Simulation summary

| Crystal | Symmetry | System | Method | Remark | Result |
|---|---|---|---|---|---|
| trigonal Zr3S2Te4 | No. 156 | Bi(Zr) (site 2 of 3), 1 in 12 | TM | - | density of states within about 0.4 eV of the Fermi energy 0.252 states/eV per atom |
| Ti2Se3 | P-31c | - | GFN1-xTB (tight binding) | doubtful: it relaxed to a cell whose proportions differ from the given one's by over 8% | density of states within about 0.4 eV of the Fermi energy 2.765 states/eV per atom |
| tetragonal ScAlGe | No. 139 | Pb(Ge), 1 in 10 | BEEF-vdW | - | density of states within about 0.4 eV of the Fermi energy 0.413 states/eV per atom |
| L10 VIr | P4/mmm | Ag substituting for Ir, 1 in 16 | HSE06 | doubtful: the cells may differ in a second way, such as a distortion that only some of them made, so their differences needn't come from the stated change | density of states within about 0.4 eV of the Fermi energy 0.565 states/eV per atom |
| D019 Ti3In | No. 194 | Na(Ti), 5.56% Na | AM05 | - | density of states within about 0.4 eV of the Fermi energy 1.295 states/eV per atom |
| monoclinic Cd4SnS3Te2 | No. 8 | - | OFR2 | - | density of states within about 0.4 eV of the Fermi energy 0.177 states/eV per atom |
| orthorhombic IrNiRhAl4 | No. 38 | - | vdW-DF3-opt2 | - | density of states within about 0.4 eV of the Fermi energy 0.394 states/eV per atom |
| Heusler ZrCo2Al | - | Sc(Zr), 1 in 8 | v2-sregTM | - | density of states within about 0.4 eV of the Fermi energy 0.416 states/eV per atom; spin polarization near the Fermi level 79.45 %; net μ_spin per cell 7 μB; maximum site-projected spin moment 0.615 μB |